Relaxed structures from a DFT study of the aqueous oxidation of the Si-H bond of SiF3-H by H2O2 with NH3; 3 further explicit waters, its parts already together, multistep oxidation

They can include metastable forms and fragments. Learned potentials proposed many of the starting structures.

The reactants' complex (3 F, 12 H, 1 N, 5 O and 1 Si atoms, singlet), relaxed in B3LYP-D4 in a continuum of water:
22
pbc="F F F"
F -1.828 -0.815 1.186
Si -1.787 0.331 0.075
F -2.058 1.716 0.838
F -3.17 0.12 -0.721
H -0.726 0.438 -0.898
O 1.55 0.811 0.422
O 0.467 0.609 1.363
N 0.829 3.124 -0.632
O 1.266 -1.865 2.075
O 1.508 -1.787 -0.67
O -1.2 -2.14 -1.3
H 1.281 1.719 -0.006
H 0.711 -0.283 1.74
H 0.217 3.636 0.009
H 0.309 3.009 -1.505
H 1.62 3.739 -0.837
H 0.549 -2.443 2.375
H 1.375 -2.062 1.112
H 1.553 -0.822 -0.496
H 0.581 -1.945 -0.954
H -1.431 -2.151 -2.242
H -1.615 -2.937 -0.935

The products' complex (3 F, 12 H, 1 N, 5 O and 1 Si atoms, singlet), relaxed in B3LYP-D4 in a continuum of water:
22
pbc="F F F"
F 1.553 3.241 -0.182
Si 1.428 1.585 0.215
F 1.335 -0.075 0.605
F 2.965 1.612 0.786
H -0.031 2.824 1.38
O 0.142 -2.025 2.109
O 1.173 1.168 -1.385
N 0.066 -1.354 -1.928
O -1.798 -1.776 0.107
O -2.36 0.843 0.786
O 0.175 1.882 1.284
H 0.704 -2.814 2.092
H 1.14 1.911 -2.005
H 0.805 -2.061 -1.85
H 0.663 -1.331 1.655
H -0.665 -1.532 -1.189
H -2.074 -0.852 0.319
H -1.182 -2.004 0.839
H -0.356 -1.419 -2.86
H -2.704 1.375 0.052
H 0.482 -0.405 -1.79
H -1.462 1.207 0.961

An intermediate (3 F, 12 H, 1 N, 5 O and 1 Si atoms, singlet), relaxed in B3LYP-D4 in a continuum of water:
22
pbc="F F F"
F 1.528 -0.637 1.652
Si -0.032 -1.036 2.06
F 0.16 -2.502 1.115
F -0.146 0.383 2.996
H -0.276 -1.875 3.247
O -1.306 -1.653 -1.488
O -0.543 -2.876 -1.438
N -0.789 2.167 0.218
O 1.814 1.222 -0.425
O 0.47 0.027 -2.526
O -1.208 -0.461 1.026
H -0.658 -1.006 -1.903
H -0.199 -2.858 -0.513
H 0.214 2.08 -0.044
H 0.054 0.752 -3.017
H -1.341 2.443 -0.601
H 2.677 1.641 -0.566
H 1.937 0.588 0.307
H -0.903 2.871 0.955
H 0.982 0.464 -1.804
H -1.338 -0.96 0.187
H -1.099 1.225 0.563

An intermediate (3 F, 12 H, 1 N, 5 O and 1 Si atoms, singlet), relaxed in B3LYP-D4 in a continuum of water:
22
pbc="F F F"
F 1.947 0.968 0.847
Si 1.33 -0.272 -0.141
F 1.21 0.82 -1.455
F 2.889 -0.756 -0.57
H 0.655 -1.397 -0.847
O -0.328 0.049 0.498
O -0.54 1.118 1.471
N -2.339 0.413 -1.345
O -0.087 -0.832 3.39
O -0.554 0.772 -3.522
O 1.581 -1.484 1.428
H -1.613 0.255 -0.595
H 0.331 1.567 1.478
H -2.971 -0.392 -1.397
H -2.884 1.255 -1.135
H -1.836 0.532 -2.253
H -0.385 -0.016 2.929
H 0.332 -0.526 4.209
H 0.18 0.745 -2.872
H -0.416 0 -4.092
H 1.003 -1.285 2.226
H 2.496 -1.534 1.749

An intermediate (3 F, 12 H, 1 N, 5 O and 1 Si atoms, singlet), relaxed in B3LYP-D4 in a continuum of water:
22
pbc="F F F"
F 0.866 -0.091 -2.302
Si 0.259 -1.531 -1.789
F -1.042 -1.39 -2.848
F 1.568 -1.649 -0.656
H 0.717 -2.775 -2.432
O -2.141 -1.298 -0.481
O -0.718 -1.499 -0.375
N -0.187 -0.429 2.137
O 0.336 2.368 0.066
O 2.195 0.488 0.89
O -2.094 1.355 -0.651
H -2.193 -0.3 -0.551
H -0.411 -0.901 1.228
H -0.196 -1.107 2.906
H -0.874 0.309 2.324
H 0.757 -0.012 2.035
H 1.04 1.739 0.349
H 0.243 2.99 0.804
H 3.135 0.681 1.022
H 2.15 -0.284 0.285
H -1.201 1.698 -0.39
H -2.211 1.637 -1.571

An intermediate (3 F, 12 H, 1 N, 5 O and 1 Si atoms, singlet), relaxed in B3LYP-D4 in a continuum of water:
22
pbc="F F F"
F 0.068 1.274 -2.915
Si 1.33 1.112 -1.905
F 1.752 -0.436 -1.671
F 2.463 1.391 -3.084
H 1.802 2.155 -0.997
O 0.456 0.615 0.719
O -0.089 0.855 -0.584
N -0.776 2.403 2.107
O -0.497 -3.212 -0.57
O -1.8 -0.921 -1.004
O 1.036 -2.021 1.334
H -0.053 1.349 1.311
H -0.809 0.098 -0.742
H -1.788 2.25 2.118
H -0.467 2.426 3.082
H -0.621 3.339 1.723
H -1.017 -3.923 -0.167
H 0.1 -2.881 0.15
H -2.54 -0.853 -0.381
H -1.387 -1.818 -0.843
H 0.846 -1.078 1.115
H 1.991 -2.122 1.203
